crystal, space group, functional, result
CaSb2P, P4mm, r2SCAN+rVV10, 400–700 nm absorption cross section per volume of a sphere in water in the small-particle limit 15 μm²/μm³; 700–1350 nm absorption cross section per volume of a sphere in water in the small-particle limit 7.2 μm²/μm³
Sc3TiIn4, P4/mmm, DFT-r2SCAN, V_zz(Ti) 0.10 ×10²¹ V/m²; η_Q(Ti) 0.00; Ti quadrupolar coupling constant C_Q (absolute value) 0.623 MHz; Ti NQR frequency ν_NQR (highest line) 0.133 MHz